DFT results

[r2SCAN meta-GGA] Bi2O2Se (bismuth oxyselenide) (space group I4/mmm, tetragonal), +3% shear deformation between [001] and [110] (remark: without LO-TO splitting): top zone-centre optical mode = 435 1/cm
[MACE-MPA-0 (machine-learned potential)] BiFeLa3 (space group R3m, rhombohedral) (remark: without LO-TO splitting): top zone-centre optical mode = 111 1/cm